DFT results

formula & theory & remark & result \\
\hline
Zr5Si3/Si(110), with segregated Ge & r2SCAN with HSE06 band edges & this method failed its lab check & electron barrier 0.27 eV; hole barrier 0.85 eV \\
tetragonal CuAlS2(110)/tetragonal HgCdTe2(112) [zincblende (110)] & r2SCAN+rVV10 & - & work of separation 0.27 J/m²; shortest distance across 2.48 Å; interface dipole 0.63 eV \\
cubic BaS(100)/tetragonal SnO2(100) & r2SCAN+rVV10 & - & work of separation 0.56 J/m²; shortest distance across 2.80 Å; interface dipole -1.98 eV \\
trigonal CaI2(0001)/monoclinic LaNbO4(010) & r2SCAN+rVV10 & - & work of separation 0.26 J/m²; shortest distance across 3.35 Å; interface dipole -0.27 eV \\
Rh(001) on AlF3(01−12) (rhombohedral trifluoride structure) & r2SCAN+rVV10 & this method failed a lab check: a work of adhesion's change between two substrates & work of separation 0.51 J/m²; work of adhesion (at most twice the metal's surface energy) 0.51 J/m²; contact angle 147 degrees \\
cubic MgS(100) grown on orthorhombic BaAu2P4(111) & r2SCAN+rVV10 with HSE06 band edges & - & valence offset (film less substrate) -1.78 eV; conduction offset (film less substrate) 1.29 eV \\
zinc-blende ZnTe(110) grown on chalcopyrite CuInTe2(110) & r2SCAN+rVV10 with HSE06 band edges & this method missed its lab check & conduction offset (film less substrate) 0.83 eV \\
largely disordered Al3Ru gate on a-Al2O3, interfacial oxygen 7 nm⁻² & r2SCAN & a learned potential made the glass & work function of the parted electrode 4.654 eV \\